Crystal & Symmetry & Functional & Result \\
\hline
tetragonal V14MoRh & P4/mmm & r2SCAN & resistivity–mean free path product along the worst axis 5.68 ×10⁻¹⁶ Ω m²; current spin polarisation P 1 % \\
trigonal K3Li2AlF9 & P-3m1 & r2SCAN & width of the hyperbolic frequency range 0.59 eV; average imaginary part of the interband relative permittivity (800–2500 nm) 1.7 \\
monoclinic Rh3Te2 & P21/m & r2SCAN & bare Drude plasma energy 2.56 eV; minimum unscreened ħω_p over polarizations 1.53 eV; first (lowest) plasmon energy 20.89 eV; plasmonic figure of merit −ε′/ε″ at 633 nm 0.06; solar absorptance αs (opaque) 43 %; T_lum (film thickness 10 nm) 21 % \\
SrP3N6H & P21/c & r2SCAN & average Bader volume per Sr atom 18.1 Å^3; average Bader volume per P atom 3.4 Å^3; average Bader volume per N atom 16.3 Å^3; average Bader volume per H atom 2.5 Å^3 \\